DFT results

r2SCANh gives Tl2CeCu2S4 in C2/m a net magnetic moment μ of 0.00 μB/atom.
r2SCAN meta-GGA predicts that pyrite-type ZnSe2 in Pa-3 has a shear modulus G of 30 GPa and a Young's modulus of 79 GPa.
r2SCAN meta-GGA gives the (001) surface of GdPd5Al2 in I4/mmm a surface energy σ of 1.56 J/m2.
r2SCAN+rVV10 predicts that Rb3V5O14 in P31m has a shear modulus G of 25 GPa and a Young's modulus of 63 GPa.
r2SCAN+rVV10 gives Bi2Al3Te in I4/mmm a net magnetic moment μ of 0.00 μB/atom.
r2SCAN meta-GGA gives ZnCoSc2 in Fm-3m a bulk modulus B of 88 GPa.
r2SCAN meta-GGA predicts that Al2Ca3As4 in C2/c has a lattice thermal conductivity κ_a at 300 K from r2SCAN BTE calculations of 2.11 W m-1 K-1, a b-axis κ_l at T = 300 K obtained by solving the BTE with the r²SCAN functional of 2.31 W m-1 K-1, a κ_L,c(300 K) from DFT (r2SCAN) + phonon BTE of 1.77 W m-1 K-1, a r2SCAN BTE mean free path Λ_50 at 50% thermal conductivity accumulation at 300 K of 20.9 nm, an isotopically pure average lattice thermal conductivity at 300 K (r2SCAN, BTE) of 2.07 W m-1 K-1 and a fractional four-phonon contribution to the inverse lifetime of heat-carrying phonons at 300 K from Boltzmann transport theory at the r2SCAN level of 19.9 %.
Boltzmann equation in r2SCAN predicts that MgAl2O4 in Imma has a r2SCAN BTE coherent share of κ_lat at 300 K of 1.47 %, a ratio of maximum to minimum directional lattice thermal conductivity at 300 K from the Boltzmann transport equation with the r2SCAN functional of 1.04, a worst-direction phonon thermal conductivity k_ph at 300 K (Boltzmann transport, r2SCAN) of 45.87 W m-1 K-1, a mean fractional phonon linewidth ⟨Γ/ω⟩ at T = 300 K from r²SCAN of 0.5 % and a lattice thermal conductivity (κ_xx + κ_yy + κ_zz)/3 at 300 K (r2SCAN, BTE) of 47.14 W m-1 K-1. Measurements on MgAl2O4 (spinel, Fd-3m) find a thermal conductivity of 14.6 W/(m K) (300 K).
r2SCAN meta-GGA gives Hf2ZrGaC in Cmcm a net magnetic moment μ of 0.00 μB/atom.
r2SCAN meta-GGA gives Ga3Rh4La2 in Cmce a ΔE_f of -0.87 eV atom⁻¹.
r2SCAN+rVV10 gives Ba2Sb in I4/mmm (remark: the magnetic order is undecided) a net magnetic moment μ of 0.00 μB/atom.
r2SCAN+rVV10 gives YSb3S6 in P2_1/m a net magnetic moment μ of 0.00 μB/atom.